r2SCAN on HSE06 geometries gives a Co substitutional on Ge in rutile germanium(IV) oxide (charge -2, spin 3/2, about D2h symmetry, nucleus: O with 2 Ge at 1.81 Å and 1 Co at 2.01 Å, 2.01 Å from the atom with the most spin, mean of 2 alike) (remark: in a test radical the isotropic part was over 25% off the all-electron value) an isotropic ¹⁷O hyperfine coupling a of -25.1 MHz and an axial ¹⁷O hyperfine coupling b (A∥ = a + 2b) of -1.98 MHz.

DD-PBE0 on HSE06 geometries predicts that an Ir substitutional on Ti in tetragonal strontium titanium trioxide (charge +2, spin 3/2, about C1 symmetry, nucleus: O with 1 Ir at 1.91 Å, 1 Ti at 2.08 Å and 2 Sr at 2.68 to 2.77 Å, 1.91 Å from the atom with the most spin, mean of 2 alike) (remark: some of the distortion may be the host's own) has an isotropic ¹⁷O hyperfine coupling a of -3.51 MHz, an axial ¹⁷O hyperfine coupling b (A∥ = a + 2b) of 5.37 MHz, a quadrupole coupling eQVzz/h of ¹⁷O of -5.08 MHz and a net spin on the atom (in its Voronoi cell) of 0.194 electrons.

HSE06 gives a Se substitutional on O in monoclinic hafnium(IV) oxide (charge +3, spin 1/2, on the O site with 3 Hf at a mean 2.08 Å, about C1 symmetry, nucleus: O with 4 Hf at 2.12 to 2.39 Å, 3.14 Å from the atom with the most spin) (remark: this charge is never the stable one) an isotropic ¹⁷O hyperfine coupling a of -6.60 MHz, an axial ¹⁷O hyperfine coupling b (A∥ = a + 2b) of -4.35 MHz, a quadrupole coupling eQVzz/h of ¹⁷O of -0.71 MHz, a field-gradient asymmetry η of 0.77, a net spin on the atom (in its Voronoi cell) of 0.033 electrons and a net s spin on the atom (in its PAW sphere) of 0.001 electrons.

PBEsol on HSE06 geometries gives an Al–Al defect pair (Al(Hf)–Al(Hf)) in hafnium zirconate (HfZrO4) (space group Pc, No. 7) (polar orthorhombic phase, Hf and Zr in alternate (001) planes, charge -1, spin 1/2, about C1 symmetry, nucleus: O with 1 Al at 1.86 Å and 1 Zr at 2.22 Å, with the most spin) (remark: this charge is never the stable one) an isotropic ¹⁷O hyperfine coupling a of -27.6 MHz, an axial ¹⁷O hyperfine coupling b (A∥ = a + 2b) of -91.8 MHz, a quadrupole coupling eQVzz/h of ¹⁷O of -9.20 MHz and a net spin on the atom (in its Voronoi cell) of 0.601 electrons.

HSE06 predicts that a N–F defect pair (N(O)–F(O)) in monoclinic zirconium(IV) oxide (charge +1, spin 1/2, on the O site with 3 Zr at a mean 2.09 Å and the O site with 3 Zr at a mean 2.09 Å, about C1 symmetry, nucleus: O with 3 Zr at 2.06 to 2.15 Å, 2.87 Å from the atom with the most spin) (remark: this charge is never the stable one) has an isotropic ¹⁷O hyperfine coupling a of -4.33 MHz, an axial ¹⁷O hyperfine coupling b (A∥ = a + 2b) of -3.44 MHz, a net spin on the atom (in its Voronoi cell) of 0.020 electrons, a net s spin on the atom (in its PAW sphere) of 0.001 electrons and a net p spin on the atom (in its PAW sphere) of 0.016 electrons.

r2SCAN on HSE06 geometries predicts that a Mg–Mg defect pair (Mg(Si)–Mg(Si)) in α-quartz silicon(IV) oxide (space group P3221, No. 154) (charge -1, spin 1/2, about C1 symmetry, nucleus: O with 1 O at 1.32 Å and 1 Mg at 2.25 Å, part of the defect and with the most spin) (remark: in a test radical the isotropic part was over 25% off the all-electron value) has an isotropic ¹⁷O hyperfine coupling a of -87.8 MHz and an axial ¹⁷O hyperfine coupling b (A∥ = a + 2b) of -116 MHz.

PBEsol on HSE06 geometries predicts that a vanadium substitutional on Ti in rutile titanium(IV) oxide (charge 0, spin 1/2, about C2v symmetry, nucleus: O with 3 Ti at 1.93 to 2.00 Å, 5.45 Å from the atom with the most spin, mean of 4 alike) (remark: its structure isn't quite that of the measured centre) has an isotropic ¹⁷O hyperfine coupling a of -1.45 MHz, an axial ¹⁷O hyperfine coupling b (A∥ = a + 2b) of 0.03 MHz and a net spin on the atom (in its Voronoi cell) of 0.000 electrons.

r2SCAN on HSE06 geometries predicts that a Co substitutional on Hf in zircon-type hafnium(IV) silicate (charge -2, spin 3/2, about Cs symmetry, nucleus: O with 1 Si at 1.60 Å and 1 Hf at 2.04 Å, 2.39 Å from the atom with the most spin) (remark: in a test radical the isotropic part was over 25% off the all-electron value) has an isotropic ¹⁷O hyperfine coupling a of -7.96 MHz and an axial ¹⁷O hyperfine coupling b (A∥ = a + 2b) of -2.20 MHz.

HSE06 gives a Zn–Al defect pair (Zn(Ga)–Al(Ga)) in monoclinic gallium sesquioxide (charge +1, spin 1, on the Ga site with 4 O at a mean 1.84 Å and the Ga site with 6 O at a mean 2.00 Å, about C1 symmetry, nucleus: O with 3 Ga at 1.87 to 2.03 Å, 3.91 Å from the atom with the most spin) an isotropic ¹⁷O hyperfine coupling a of -28.6 MHz, an axial ¹⁷O hyperfine coupling b (A∥ = a + 2b) of -21.1 MHz, a quadrupole coupling eQVzz/h of ¹⁷O of 1.04 MHz, a field-gradient asymmetry η of 0.33, a net spin on the atom (in its Voronoi cell) of 0.248 electrons and a net s spin on the atom (in its PAW sphere) of 0.009 electrons.

HSE06 gives Ti on Mg's site next to a vacancy of Mg in MgO (space group Fm-3m) (charge -2, spin 1, about C2v symmetry, nucleus: O with 5 Mg at 2.02 to 2.11 Å and 1 Ti at 2.20 Å, 2.2 Å from the atom with the most spin, mean of 2 alike) an isotropic ¹⁷O hyperfine coupling a of 1.21 MHz, an axial ¹⁷O hyperfine coupling b (A∥ = a + 2b) of 1.70 MHz, a quadrupole coupling eQVzz/h of ¹⁷O of -0.31 MHz, a field-gradient asymmetry η of 0.07, a net spin on the atom (in its Voronoi cell) of 0.056 electrons and a net p spin on the atom (in its PAW sphere) of 0.015 electrons.

r2SCAN on HSE06 geometries predicts that a Zn–F defect pair (Zn(Al)–F(O)) in corundum (aluminum(III) oxide) (charge +1, spin 1/2, about C1 symmetry, nucleus: O with 3 Al at 1.84 to 1.95 Å and 1 Zn at 1.91 Å, 2.78 Å from the atom with the most spin) (remark: in a test radical the isotropic part was over 25% off the all-electron value) has an isotropic ¹⁷O hyperfine coupling a of -8.02 MHz and an axial ¹⁷O hyperfine coupling b (A∥ = a + 2b) of -7.79 MHz.

PBEsol on HSE06 geometries predicts that Ge on La's site next to interstitial H in hexagonal La2O3 (space group P-3m1) (charge +1, spin 1/2, about Cs symmetry, nucleus: O with 1 Ge at 1.88 Å and 3 La at 2.52 to 2.60 Å, 1.88 Å from the atom with the most spin) (remark: this charge is never the stable one) has an isotropic ¹⁷O hyperfine coupling a of -79.7 MHz, an axial ¹⁷O hyperfine coupling b (A∥ = a + 2b) of -16.3 MHz, a quadrupole coupling eQVzz/h of ¹⁷O of -4.65 MHz and a net spin on the atom (in its Voronoi cell) of 0.120 electrons.

r2SCAN on HSE06 geometries gives an O–N defect pair (O(P)–N(P)) in gallium monophosphide (GaP) (charge 0, spin 1/2, about Cs symmetry, nucleus: O with 3 Ga at 1.98 to 2.00 Å, part of the defect, 3.08 Å from the atom with the most spin) (remark: in a test radical the isotropic part was over 25% off the all-electron value) an isotropic ¹⁷O hyperfine coupling a of -93.3 MHz and an axial ¹⁷O hyperfine coupling b (A∥ = a + 2b) of -6.11 MHz.

HSE06 predicts that a Hg substitutional on Sn in rutile tin(IV) oxide (charge -1, spin 1/2, about C2h symmetry, nucleus: O with 3 Sn at 2.05 to 2.08 Å, 4.69 Å from the atom with the most spin, mean of 2 alike) has an isotropic ¹⁷O hyperfine coupling a of -8.60 MHz, an axial ¹⁷O hyperfine coupling b (A∥ = a + 2b) of -3.17 MHz, a quadrupole coupling eQVzz/h of ¹⁷O of 6.61 MHz, a field-gradient asymmetry η of 0.13, a net spin on the atom (in its Voronoi cell) of 0.018 electrons and a net s spin on the atom (in its PAW sphere) of 0.001 electrons.

r2SCAN on HSE06 geometries gives a Li–Hf defect pair (Li(Zn)–Hf(In)) in indium gallium zinc oxide (InGaZnO4) (space group P2/m, No. 10) (Ga and Zn ordered in rows, charge +1, spin 1/2, on the In site with 6 O at a mean 2.19 Å, about C1 symmetry, nucleus: O with 2 Ga at 1.91 to 2.11 Å and 2 Zn at 1.98 to 2.02 Å, 2.67 Å from the atom with the most spin) (remark: in a test radical the isotropic part was over 25% off the all-electron value) an isotropic ¹⁷O hyperfine coupling a of -5.19 MHz and an axial ¹⁷O hyperfine coupling b (A∥ = a + 2b) of -8.41 MHz.

PBEsol on HSE06 geometries predicts that Ni on Zn's site in wurtzite ZnO (space group P63mc) (charge 0, spin 1, about Cs symmetry, nucleus: O with 4 Zn at 1.97 to 1.98 Å, 3.18 Å from the atom with the most spin) (remark: rough, as it's sensitive to the k-mesh) has an isotropic ¹⁷O hyperfine coupling a of 5.96 MHz and an axial ¹⁷O hyperfine coupling b (A∥ = a + 2b) of -0.25 MHz.

HSE06 gives a N substitutional on O in bixbyite diindium trioxide (space group Ia-3, No. 206) (charge +2, spin 1/2, about C1 symmetry, nucleus: O with 4 In at 2.16 to 2.23 Å, 2.71 Å from the atom with the most spin) an isotropic ¹⁷O hyperfine coupling a of -15.5 MHz, an axial ¹⁷O hyperfine coupling b (A∥ = a + 2b) of -7.82 MHz, a quadrupole coupling eQVzz/h of ¹⁷O of 1.51 MHz, a field-gradient asymmetry η of 0.44, a net spin on the atom (in its Voronoi cell) of 0.044 electrons and a net s spin on the atom (in its PAW sphere) of 0.002 electrons.